Simulation summary

Compound, Case, Theory, Remark, Result
adsorbate-free β-Ga2O3(010), "surface O atom (bonded to 4 Ga; 1.6 Å below the adsorbate-free surface's top heavy atom) beside reacted AsH3 (split into AsH2 (on Ga) and H (on O)), adsorbate coverage of 0.73 per nm²", r2SCAN ΔSCF on r2SCAN+rVV10 geometries, "its lab check passed, but had no case like this; the surface is metastable, as it has a lower form; other products may be lower", "E_B(O 1s) (adsorbate-free surface E_vac = 0, calibrated to one experimental line) 536.82 eV; ΔBE(O 1s) vs. the substrate peak 0.48 eV; O 1s BE shift from the substrate line (initial-state part only) 0.75 eV; final-state relaxation term in BE(O 1s) − BE(substrate O 1s) -0.27 eV"
bare monoclinic HfO2(001), "surface O atom (bonded to 2 Hf, and to Ga of the adsorbate; 0.3 Å below the adsorbate-free surface's top heavy atom) beside intact adsorbed GaMe3, coverage 0.95 per nm²", HSE06 ΔSCF on r2SCAN+rVV10 geometries, "its lab check passed, but had no case like this; the surface is metastable, as it has a lower form", "E_B(O 1s) (adsorbate-free surface E_vac = 0, calibrated to one experimental line) 535.51 eV; ΔBE(O 1s) vs. the substrate peak -0.54 eV"